{"compound": "the gas-phase dissociation VBr3⁺ → VBr2 + Br⁺", "method": "ωB97M-V//ωB97X-D3(BJ)", "remark": "not checked against measurements; unsure, as CCSD(T) disagrees", "energy of dissociation at 0 K [eV]": 5.15}
{"compound": "amorphous oxide with a metal composition of In:Ga:Zn = 1:3:2", "system": "O atom (bonded to 1 In and 2 Ga at 1.85 to 2.21 Å), quenched sample no. 2, free of defects", "method": "HSE06 on r2SCAN geometries", "remark": "such values missed their lab check; a learned potential made the glass", "¹⁷O quadrupolar coupling constant C_Q [MHz]": 5.62}
{"compound": "C-doped GaAs (F-43m, 6.9×10²⁰ cm⁻³, 3.12% of As sites substituted)", "system": "periodically repeated neutral dopants, lattice constants fixed at the undoped r2SCAN values, no SOC", "method": "TASK on r2SCAN geometries", "remark": "not checked against measurements", "folding-corrected band slope dE/dk at the Fermi surface relative to the undoped band's": 0.98, "unfolded-band spectral weight at kF [%]": 96, "fraction of the band's weight on carbon at the Fermi surface [%]": 1.4, "projected weight of the undoped band on the atom to be replaced, at the Fermi surface [%]": 2.3}
{"compound": "bare Ru(0001)", "system": "band of the C-H stretch of CH3 bonded to N (the 5th highest in wavenumber of 5 such; one mode per cell) at the reacting site after the step Hf(NMe2)4 → Hf(NMe2)3* + NMe2*, 1.0 nm² cell", "method": "rev-vdW-DF2", "remark": "the product may have lower forms", "average length of the bonds undergoing the stretching vibration [Å]": 1.121}
{"compound": "cubic silicon", "space_group": "Fd-3m", "system": "Ag_i at the 30° Shockley partial, Burgers vector 1/6⟨112⟩, line along ⟨110⟩, glide plane (111), core structure: glide set, with its core atoms paired along the line, one defect per 15.4 Å of line", "method": "DFT-r2SCAN", "remark": "this method missed its lab check", "Eb to the dislocation (Eb > 0 attractive), EF − E_VBM = 0.14 eV [eV]": 1.33, "Eb to the dislocation (Eb > 0 attractive), EF − E_VBM = 0.73 eV [eV]": 1.45}
{"compound": "gaseous GeI2⁺", "system": "doublet, cation of: diiodogermylene", "method": "ωB97X-D3(BJ)", "harmonic frequency ω_1 (of 3 modes, lowest first) [1/cm]": 72, "harmonic frequency ω_2 (of 3 modes, lowest first) [1/cm]": 239, "harmonic frequency ω_3 (of 3 modes, lowest first) [1/cm]": 318}
{"compound": "non-crystalline Ga-Zn oxide of metal composition Ga:Zn = 1:2", "system": "Zn atom (bonded to 4 O; 2.56 Å from the defect) at interstitial H (charge +1; as a hydroxyl; nearest metals Ga at 2.4 Å, Zn at 2.5 Å, Zn at 2.5 Å, Zn at 2.6 Å and Zn at 2.8 Å)", "method": "LAK on r2SCAN geometries", "remark": "such values missed their lab check; a learned potential made the glass; includes a lasting rearrangement of the glass", "⁶⁷Zn C_Q [MHz]": 19.8}
{"compound": "S at the symmetric Σ17 [001] tilt grain boundary with (530) boundary plane in bcc Mo", "system": "area per solute atom of 0.87 nm²", "method": "RPBE", "remark": "the same calculation in r2SCAN missed its lab check", "segregation energy at the most stable site, relative to a substitutional site in bulk Mo (negative = favorable segregation) [eV]": -2.22}